When Cu2O5Se (space group C2/c) is calculated with r2SCAN+U+rVV10, the calculated minimum direct band gap is 1.84 eV.

We ran r2SCAN+rVV10 on Tl4SnS3 (space group P21/c) and found that its mass density is 7.74 g/cc and its energy of cohesion is 3.20 eV atom⁻¹. In the lab, Tl4SnS3 (P4/ncc) shows a density of 7.85 g/cm³ (directly measured density).

When the nickel molybdenum selenide Ni2MoSe5 (space group P-3m1) is calculated with r2SCAN+rVV10, the formation enthalpy is -0.34 eV atom⁻¹.

When the nickel iridium oxide Ni2IrO5 (space group P-1) is calculated with r2SCAN+U, the atomic volume is 10.1 Å³/atom.

We ran r2SCAN meta-GGA on FeBiSiO5(1 0 0) surface (space group C2/c) and found that its ionization energy is 6.12 eV.

We ran PBEsol+DMFT at 600 K with a fixed double counting, paramagnetic on the Zr-Ti-V-Mn compound ZrTiVMn3 (space group R3m) (double counting: fixed, bands: pbesol, kelvin: 600) and found that its DMFT spectral gap in the paramagnetic state is 0.0 eV, its m*/m_DFT from DMFT is 2.12, its linear specific-heat coefficient γ (DMFT, per f.u.) is 50.0 mJ/(mol K²), its largest screened local moment along one axis from paramagnetic DMFT is 1.10 μ_B and its largest DMFT instantaneous local moment m_inst along the spin quantisation axis is 2.40 μ_B.

When Co2Al2S5 (space group P2/c) is calculated with r2SCAN+rVV10, the max. atomic moment is 1.63 μ_B, the saturation magnetisation μ_0M_s is 0.00 T and the absolute value of the spin polarization at E_F is 0.00 %.

We ran r2SCAN+rVV10 on SnRu2Se4 (space group Aea2) (no spin) and found that its mass density is 7.27 g/cc and its energy of cohesion is 4.21 eV atom⁻¹.